A Mn atom occupying a Si lattice site (Mn_Si) in 4H-SiC (4H polytype, charge 0, spin 3/2, on the hexagonal site of Si, about C3v symmetry, nucleus: Si with 4 C at 1.85 to 1.89 Å, 3.09 Å from the atom with the most spin, mean of 3 alike) was studied in PBEsol on HSE06 geometries (remark: may be spin-contaminated), where its net spin on the atom (in its Voronoi cell) equals 0.017 electrons.

A pair made of a substitutional Pt atom and a substitutional B atom (Pt_Si–B_Si) in Si-I (charge 0, spin 1/2, about C3v symmetry, nucleus: Si with 4 Si at 2.35 to 2.37 Å, 6.14 Å from the atom with the most spin, mean of 3 alike) was studied in r2SCAN on HSE06 geometries, where its net spin on the atom (in its Voronoi cell) equals 0.034 electrons.

Within PBEsol on HSE06 geometries, the Ti interstitial (Ti_i) in monoclinic HfO2 (charge -1, spin 1/2, about C1 symmetry, nucleus: Hf with 7 O at 2.10 to 2.28 Å and 1 Ti at 2.58 Å, 2.58 Å from the atom with the most spin) is found to have a net spin on the atom (in its Voronoi cell) of 0.186 electrons.

Within hybrid DFT (HSE06), an Ag atom occupying a Si lattice site (Ag_Si) in alpha-quartz SiO2 (P3221) (charge 0, spin 1/2, about C2 symmetry, nucleus: Si with 4 O at 1.61 to 1.62 Å, 4.13 Å from the atom with the most spin, mean of 2 alike) (remark: HSE06, which gave the structure, may spread the hole too far) is found to have a net spin on the atom (in its Voronoi cell) of 0.001 electrons and a net p spin on the atom (in its PAW sphere) of 0.001 electrons.

The B interstitial (B_i) in zinc-blende Si0.5Ge0.5 (an ordered alloy, charge 0, spin 1/2, about Cs symmetry, nucleus: Ge with 1 B at 1.98 Å and 2 Si at 2.32 Å, with the most spin) was studied in PBEsol on HSE06 geometries (remark: this charge is never the stable one), where its net spin on the atom (in its Voronoi cell) equals 0.325 electrons.

A Fe atom occupying a Si lattice site (Fe_Si) in beta-Si3N4 (charge -1, spin 5/2, about Cs symmetry, nucleus: Fe with 4 N at 1.89 to 1.90 Å, part of the defect and with the most spin) was studied in PBEsol on HSE06 geometries, where its net spin on the atom (in its Voronoi cell) equals 3.782 electrons.

An oxygen divacancy (V_O–V_O) in α-Al2O3 (charge -1, spin 1/2, about Ci symmetry, nucleus: Al with 5 O at 1.88 to 1.98 Å, 2.86 Å from the atom with the most spin, mean of 2 alike) was studied in DD-PBE0 on HSE06 geometries, where its net spin on the atom (in its Voronoi cell) equals 0.024 electrons.